Computed values

(001)-stacked superlattice of perovskite-structured CaTiO3 and CaHfO3, cation planes per layer: 1 and 1, stress: zero, space group: P21, axes: pseudocubic with a ≤ b by DFT-LDA (remark: not checked against measurements) => average Ti polar off-centering along a 0.062 Å, average Ti polar off-centering along b 0.000 Å, average Ti polar off-centering along c 0.000 Å
anatase TiO2/HfO2 (001) superlattice, 5/1 stacking of cation planes, stress-free, space group C2, ideal anatase axes with a ≤ b by DFT (PBEsol) (remark: not checked against measurements; functionals disagree on whether it's polar; its symmetry isn't settled) => average Ti polar off-centering along a 0.009 Å, average Ti polar off-centering along b 0.009 Å, average Ti polar off-centering along c 0.000 Å